DFT results

1. Bi2Na2S3Se [Imm2], uniaxial strain ∥ [010]: -2.4%: GGA-PBE lattice constant a 5.748 Å, lattice constant b 5.656 Å, lattice constant c 12.02 Å, density 5.433 g/cm³, mean distance to the nearest neighbour 2.822 Å, shortest distance from Na to its first shell of neighbours 2.830 Å
2. GaInAs2 [R3m], (0001) in-plane biaxial strain of -3%: GGA-PBE lattice constant a 4.098 Å, lattice constant c 42.13 Å, density 5.438 g/cm³, mean distance to the nearest neighbour 2.528 Å, shortest distance from Ga to its first shell of neighbours 2.479 Å, longest distance from Ga to its first shell of neighbours 2.504 Å